Simulation summary

Cu3Sn [#194], (0001) surface plane, film thickness 4.3 Å by DFT-PBEsol => average DOS within approximately ±0.2 eV of the Fermi level 0.494 states/eV per atom
Ga2AlAs2Sb [Imm2] by hybrid DFT (HSE06) => theoretical largest E_g near the Fermi energy 1.218 eV, theoretical electronic gap between occupied and empty levels 1.218 eV
VSnSe4 [P2/m], sheet, 1 layer by PBE+D3(BJ) => cleavage energy E_cl 0.48 J/m²
Cu2O (dicopper oxide) [#224] by DFT-PBE (remark: doubtful: it includes the strain energy of another functional's geometry) => formation energy per atom -0.35 eV/atom [observed: formation enthalpy -169 kJ/mol (cuprite, 298 K)]
β-Sn3N4 [P63/m] by PBE+D3(BJ) => cell volume per atom 17.2 Å³/atom
Hg3S2Se3TeZn3 [#157] by r2SCAN+D3(BJ) => formation energy per atom -0.50 eV/atom
Ga3Ti [#221], (111) surface plane, film thickness 11.4 Å by DFT (r2SCAN) => surface energy 0.43 J/m²
wurtzite gallium(III) phosphide, (11-20) surface plane, film thickness 5.8 Å by DFT-PBEsol => electron affinity (EA) 4.63 eV [observed: GaP (cubic, F-43m): electron affinity 4 eV]